Simulation summary

low-density a-InGaZnO4 (ρ = 4.75 g/cm³), O atom (bonded to 3 In at 2.06 to 2.10 Å), defect-free, quenched sample 1 by LAK on r²SCAN geometries (remark: such values missed their lab check; a learned potential made the glass) → NQCC C_Q for ¹⁷O 3.52 MHz
amorphous MoO3 with 4.1 OH per nm² (a model of molybdenum's native oxide), butylphosphonic acid adsorbed, 1.46 nm² cell by r²SCAN+rVV10 (remark: one patch of a glass that a learned potential made) → shortest O–H distance between the molecule and the surface (O in the molecule, H in the surface) 1.52 Å, shortest H–O distance between the molecule and the surface (H in the molecule, O in the surface) 1.87 Å, Bader charge of the adsorbate 0.09 e
single Re adatom on a defect-free, free-standing h-BN monolayer by rev-vdW-DF2 on r²SCAN+rVV10 geometries (remark: the same calculation in r2SCAN+rVV10 missed its lab check; a second code binds it more weakly) → −ΔE_ads at the most stable site, relative to the free atom 0.19 eV, transition-state energy for penetration relative to the free atom 4.12 eV
reaction Ru(acac)2* + O* → Ru(acac)* + CH3C(O)2CHC(CH3)O* on Ru(10-15), acac: acetylacetonate by optB88-vdW//rev-vdW-DF2 (remark: this method puts whole depositions too far uphill) → energy change of the surface reaction, each species adsorbed on its own 0.43 eV
aqueous [Cu(C10H12N2O8)]²⁻, distorted octahedral, doublet, ligand bound by 2 amine N and 4 carboxyl O; ligand, in any protonation state: ethylenediaminetetraacetate by B3LYP-D4/C-PCM with no outer waters → E_ZPE 621.0 kJ mol⁻¹, number of atoms directly bonded to the copper atom 6
solid Zr(acac)3(OiPr), molecular crystal, space group Pna21, 4 formula units per primitive cell by rev-vdW-DF2 → volumetric mass density 1.479 g/cm3, shortest lattice parameter 8.161 Å, second-largest lattice constant 8.352 Å, largest lattice constant 29.491 Å
unsupported 5-cation-layer Hf0.5Zr0.5O2 (001) slab cleaved from the centrosymmetric orthorhombic Pbcn phase, indexed on a 5.0 × 5.7 × 5.2 Å cell, Hf and Zr in alternate planes, bare by r²SCAN+rVV10 (remark: not checked against measurements) → average bond length of 2-fold coordinated surface O 1.97 Å, mean Bader charge of 2-coordinate oxygen at the surface -1.26 e, average bond length of 3-fold coordinated surface O 2.15 Å, mean Bader charge of 3-coordinate oxygen at the surface -1.37 e
Si4O5N2 glass, reaction Si-O + NH3 → Si-NH2 + H-O of one molecule with one Si-O bond, at one 1.67 Å bond picked for a low transition state and for a low product, with the attacked Si bonded to 3 O and 1 N, and the leaving O to 2 Si at an angle of 91° to the bond, in the product by r²SCAN+rVV10 (remark: a learned potential made the glass; other bonds change too) → interatomic distance from the attacked Si center to the leaving-group O 3.13 Å, interatomic distance from the attacked Si center to the N of the reacting molecule 1.74 Å, internuclear distance r from the transferred H to the N of the attacking molecule 3.40 Å, distance between the leaving O and the transferred H 0.97 Å
reaction of H2SO4 with Si(OH)F2–OSiH3 (model compound for SiO2) that cleaves the Si–O linkage in aqueous solution, 3 further explicit waters, etchant at 1 mol/L, its parts already together, associative path by ωB97M-V/C-PCM//B3LYP-D4 (remark: this method missed its lab check; the change with temperature is unreliable) → lg(k/s⁻¹) per bond from Eyring theory at 80 °C and c(preassociated etchant) = 1 mol/L 0.9, lg(k/s⁻¹) per bond from Eyring theory at 160 °C and c(preassociated etchant) = 1 mol/L 1.2
first transition state in the aqueous cleavage of the Si-O bond of Si(OSiH3)2(CH3)-OSiH3 (a cluster model of a low-k organosilicate) by water (helped by H2PO4⁻), 3 further explicit waters, etchant at 1 mol/L, associative path; at this point: Si-O forms by ωB97M-V/SMD//B3LYP-D4 → Wiberg bond index (WBI) for the Si-O bond to the departing group 0.69, IAO charge on the central Si atom 1.77 e, IAO charge q(O) of the leaving atom -0.99 e, Si-O Wiberg bond order (forming bond) 0.23
Ni substituting for Si at the (111) twin boundary in MnP-type NiSi, most stable site, one antisite atom per 1.14 nm² by DFT-r2SCAN → shortest Ni-Si bond length at the antisite atom 2.22 Å, nearest-neighbour Ni-Ni distance of the antisite atom 2.43 Å, Bader partial charge of the Ni antisite defect atom -0.56 e, volume of the Voronoi polyhedron around the Ni antisite atom 10.7 Å3
gas-phase EI fragmentation of Ag(allyl) giving Ag⁺ + allyl• + 2e⁻ by B2GP-PLYP-D3(BJ)//ωB97X-D3(BJ) (remark: not checked against measurements) → thermochemical onset at 0 K 8.85 eV
initially bare amorphous Al2O3, after adsorbing 5.4 HF per nm², reaction HF(g) → HF(surface, split or whole), 1.11 nm² cell by rev-vdW-DF2//r²SCAN+rVV10 (remark: not checked against measurements; a rebuilt layer, which a real surface needn't reach; one patch of a glass that a learned potential made; the slab may be too thin) → average reaction energy from zero to this coverage -1.65 eV, avg. reaction energy, initial coverage 2.7 nm⁻², final coverage as stated -1.13 eV
Hf0.5Zr0.5O2 in the tetragonal P42/nmc structure with Ca replacing 3.12% of the cations, charge-balanced by vacancies on 1.56% of the O sites, clamped to the polar phase's (001) plane at -3% biaxial strain, in its own lowest orientation, one quasi-random Zr16Hf15CaO63 cell by DFT (LDA) (remark: not checked against measurements) → calculated bandgap energy (counting any defect levels) 3.88 eV
gaseous AlMe2(dmp), name: (3-dimethylaminopropyl)dimethylaluminium by binary-encounter-Bethe (BEB) theory on Hartree-Fock orbitals with an ωB97M-V threshold (remark: not checked against measurements) → total electron-impact ionization cross section at 70 eV 24.2 Å², total electron-impact ionization cross section at 100 eV 23.4 Å², total electron-impact ionization cross section at 200 eV 18.4 Å², total electron-impact ionization cross section at 500 eV 10.7 Å², total electron-impact ionization cross section at 1000 eV 6.44 Å²
clean (-111) face of ZrO2 in the monoclinic phase, Hf atom (bonded to 4 N, and to 2 O of the surface) of intact adsorbed Hf(NEtMe)4, coverage 0.75 per nm² by r²SCAN on r²SCAN+rVV10 geometries → net Bader charge of the hafnium atom in the ground state 2.48 e, final-state Bader charge of Hf, including the core-hole charge 2.51 e, core-hole-induced increase in the adsorbate's Bader electron count (overestimates CT) 0.28